Computed values

Q: What does harmonic phonons (r²SCAN, with PBEsol+U's Born charges) give for Ca2CuZnAl2Sb2O12 (P42/n, No. 86)?
A: The r2SCAN wavenumber of the lowest Γ-point optical phonon (negative when imaginary) is 107 1/cm, the highest optical phonon frequency at the Gamma point calculated with r2SCAN without LO/TO splitting is 746 1/cm, the r2SCAN frequency of the softest cell-doubling mode (imaginary shown as negative) is 88 1/cm, the frequency of the most unstable phonon mode from r2SCAN (negative, or 0 if all modes are stable) is 0 1/cm, the highest frequency in the r²SCAN phonon dispersion is 775 1/cm and the average phonon frequency (r2SCAN) is 389 1/cm.

Q: What does r²SCAN, harmonic give for V3Co2PN (Fd-3m, No. 227)?
A: The r2SCAN wavenumber of the lowest Γ-point optical phonon (negative when imaginary) is 167 1/cm, the highest optical phonon frequency at the Gamma point calculated with r2SCAN without LO/TO splitting is 605 1/cm, the r2SCAN frequency of the softest cell-doubling mode (imaginary shown as negative) is 116 1/cm, the frequency of the most unstable phonon mode from r2SCAN (negative, or 0 if all modes are stable) is 0 1/cm, the highest frequency in the r²SCAN phonon dispersion is 613 1/cm and the average phonon frequency (r2SCAN) is 305 1/cm.

Q: What does r²SCAN, harmonic give for KAg3Au2 (P6/mmm, No. 191)?
A: The r2SCAN wavenumber of the lowest Γ-point optical phonon (negative when imaginary) is 63 1/cm, the highest optical phonon frequency at the Gamma point calculated with r2SCAN without LO/TO splitting is 178 1/cm, the r2SCAN frequency of the softest cell-doubling mode (imaginary shown as negative) is 15 1/cm, the frequency of the most unstable phonon mode from r2SCAN (negative, or 0 if all modes are stable) is 0 1/cm, the highest frequency in the r²SCAN phonon dispersion is 195 1/cm and the average phonon frequency (r2SCAN) is 100 1/cm.

Q: What does r²SCAN, harmonic give for CaScO(BO3) (Pnma, No. 62)?
A: The r2SCAN wavenumber of the lowest Γ-point optical phonon (negative when imaginary) is 85 1/cm, the highest optical phonon frequency at the Gamma point calculated with r2SCAN without LO/TO splitting is 1363 1/cm, the lowest r2SCAN frequency of phonon modes that double the primitive cell (negative if imaginary) is 52 1/cm, the frequency of the most unstable phonon mode from r2SCAN (negative, or 0 if all modes are stable) is 0 1/cm, the highest frequency in the r²SCAN phonon dispersion is 1373 1/cm and the average phonon frequency (r2SCAN) is 469 1/cm.

Q: What does r²SCAN, harmonic give for Mg6Pd3Sn (P4/mmm)?
A: The r2SCAN wavenumber of the lowest Γ-point optical phonon (negative when imaginary) is 48 1/cm, the highest optical phonon frequency at the Gamma point calculated with r2SCAN without LO/TO splitting is 302 1/cm, the r2SCAN frequency of the softest cell-doubling mode (imaginary shown as negative) is 23 1/cm, the frequency of the most unstable phonon mode from r2SCAN (negative, or 0 if all modes are stable) is 0 1/cm, the highest frequency in the r²SCAN phonon dispersion is 303 1/cm and the average phonon frequency (r2SCAN) is 169 1/cm.

Q: What does r²SCAN, harmonic give for Hf2B2N (R-3m, No. 166)?
A: The r2SCAN wavenumber of the lowest Γ-point optical phonon (negative when imaginary) is 135 1/cm, the highest optical phonon frequency at the Gamma point calculated with r2SCAN without LO/TO splitting is 803 1/cm, the r2SCAN frequency of the softest cell-doubling mode (imaginary shown as negative) is 86 1/cm, the frequency of the most unstable phonon mode from r2SCAN (negative, or 0 if all modes are stable) is 0 1/cm, the highest frequency in the r²SCAN phonon dispersion is 803 1/cm and the average phonon frequency (r2SCAN) is 413 1/cm.

Task: estimate the r²SCAN+rVV10, harmonic result for AgScSe2 (R3m, No. 160) (element: Ag).
Answer: r2SCAN wavenumber of the lowest Γ-point optical phonon (negative when imaginary) 48 1/cm, highest optical phonon frequency at the Gamma point calculated with r2SCAN without LO/TO splitting 286 1/cm, r2SCAN frequency of the softest cell-doubling mode (imaginary shown as negative) 14 1/cm, frequency of the most unstable phonon mode from r2SCAN (negative, or 0 if all modes are stable) 0 1/cm, highest frequency in the r²SCAN phonon dispersion 310 1/cm and average phonon frequency (r2SCAN) 139 1/cm

Task: estimate the r²SCAN, harmonic result for Mg2Ni4SnSb (P4/mmm, No. 123).
Answer: r2SCAN wavenumber of the lowest Γ-point optical phonon (negative when imaginary) 66 1/cm, highest optical phonon frequency at the Gamma point calculated with r2SCAN without LO/TO splitting 294 1/cm, r2SCAN frequency of the softest cell-doubling mode (imaginary shown as negative) 47 1/cm, frequency of the most unstable phonon mode from r2SCAN (negative, or 0 if all modes are stable) 0 1/cm, highest frequency in the r²SCAN phonon dispersion 296 1/cm and average phonon frequency (r2SCAN) 165 1/cm

Task: estimate the r²SCAN+rVV10, harmonic result for (CF4)(SF4) (Cmc21, No. 36) (remark: relaxed again into space group P2_1, with a volume 15% smaller than its try's).
Answer: r2SCAN wavenumber of the lowest Γ-point optical phonon (negative when imaginary) 20 1/cm, highest optical phonon frequency at the Gamma point calculated with r2SCAN without LO/TO splitting 1279 1/cm, r2SCAN frequency of the softest cell-doubling mode (imaginary shown as negative) -38 1/cm, frequency of the most unstable phonon mode from r2SCAN (negative, or 0 if all modes are stable) -38 1/cm and highest frequency in the r²SCAN phonon dispersion 1281 1/cm

Task: estimate the r²SCAN, harmonic result for LiPd2Ga (I4/mmm, No. 139).
Answer: r2SCAN wavenumber of the lowest Γ-point optical phonon (negative when imaginary) 117 1/cm, highest optical phonon frequency at the Gamma point calculated with r2SCAN without LO/TO splitting 401 1/cm, r2SCAN frequency of the softest cell-doubling mode (imaginary shown as negative) 72 1/cm, frequency of the most unstable phonon mode from r2SCAN (negative, or 0 if all modes are stable) 0 1/cm, highest frequency in the r²SCAN phonon dispersion 405 1/cm and average phonon frequency (r2SCAN) 202 1/cm

Q: What does r²SCAN, harmonic give for CaZr2O2N2 (R-3m, No. 166)?
A: The r2SCAN wavenumber of the lowest Γ-point optical phonon (negative when imaginary) is 122 1/cm, the highest optical phonon frequency at the Gamma point calculated with r2SCAN without LO/TO splitting is 765 1/cm, the r2SCAN frequency of the softest cell-doubling mode (imaginary shown as negative) is 58 1/cm, the frequency of the most unstable phonon mode from r2SCAN (negative, or 0 if all modes are stable) is 0 1/cm, the highest frequency in the r²SCAN phonon dispersion is 775 1/cm and the average phonon frequency (r2SCAN) is 354 1/cm.

Q: What does r²SCAN+rVV10, harmonic give for CuMg2InTe4 (I-42m) (element: Cu)?
A: The r2SCAN wavenumber of the lowest Γ-point optical phonon (negative when imaginary) is 51 1/cm, the highest optical phonon frequency at the Gamma point calculated with r2SCAN without LO/TO splitting is 271 1/cm, the r2SCAN frequency of the softest cell-doubling mode (imaginary shown as negative) is 34 1/cm, the frequency of the most unstable phonon mode from r2SCAN (negative, or 0 if all modes are stable) is 0 1/cm, the highest frequency in the r²SCAN phonon dispersion is 294 1/cm and the average phonon frequency (r2SCAN) is 139 1/cm.